DFT results

Cu2CoAlO4 [P-3m1] by HSE06 -> computed min. direct gap 3.31 eV
PdIn2Sn2 [P4bm], wavelength: 532, thickness: 10 by PBE, from the optical spectrum -> free-carrier plasma frequency ωp 5.81 eV
Li2(BH4)Cl [I41/a] by BSE on r2SCAN -> Li K-edge linear dichroism 5.1 Mb, E_CBM − E_peak for the first Li K-edge XANES peak (BSE) 1.9 eV
Ba4Pd3 [I-43d] by a learned potential, quasi-harmonic to first order, on a structure that the potential relaxed and DFT didn't -> average linear thermal expansion coefficient at 300 K (machine-learning potential) 19.3 10⁻⁶/K, MLIP-predicted mode-averaged Gruneisen parameter at T = 300 K 1.37, thermal pressure coefficient αK_T at 300 K (MLIP) 1.73 MPa/K, linear thermal expansion coefficient along the a axis at 300 K from a machine-learning potential 19.3 10⁻⁶/K, coefficient of thermal expansion in the b direction at 300 K calculated with a machine learning interatomic potential 19.3 10⁻⁶/K, linear thermal expansion coefficient αc at 300 K calculated with a machine learning interatomic potential 19.3 10⁻⁶/K
Ag2GaSe2I [Cc] by HSE06 -> computed min. direct gap 1.89 eV
Na2PdBr6 [P-31m] by rev-vdW-DF2 -> formation energy per atom -0.74 eV atom⁻¹
K2VF7 [Pmmn] by r2SCAN+rVV10 -> density 2.97 g/cm^3, cohesive energy of the solid 4.37 eV atom⁻¹
Zr4Si3Sb5 [P-4m2] by r2SCAN+rVV10 -> V/N 21.1 Å³/atom
Li2FeTeO6 [P-1] by r2SCAN+U -> formation energy per atom -1.55 eV atom⁻¹
Mg2Ni3Si Laves phase by r2SCAN -> bulk elastic modulus 140 GPa
Y2GeN2 [P4/nmm] by r2SCAN+rVV10 -> formation energy per atom -1.41 eV atom⁻¹
HfGeSe [P4/nmm] by r2SCAN+rVV10 -> density 9.81 g/cm^3, energy relative to competing phases -54 meV atom⁻¹, cohesive energy of the solid 5.57 eV atom⁻¹, electronic DOS g(EF) 0.11 per eV per atom [experimental value: density 9.8 g/cm³ (tetragonal, X-ray density from lattice parameters)]
Na2PbHgTe4 [I-42m] by r2SCAN -> V/N 31.8 Å³/atom
Sr2GaSbO6 [R-3] by a calculation of effective masses (r2SCAN on HSE06's structure, without spin-orbit coupling) -> average effective mass of holes 1.77 m₀, m*_DOS,e 0.32 m₀, lightest principal electron mass 0.29 m₀, m*e along the heaviest axis 0.34 m₀, CB to CB+1 separation ΔE at the CBM k-point 4.26 eV, hole density-of-states effective mass 5.53 m₀
TlC2N3 [Cmcm] by optB86b-vdW -> V/N 16.8 Å³/atom
LaMg3 [Fm-3m] by r2SCAN -> total magnetic moment per atom 0.00 Bohr magnetons per atom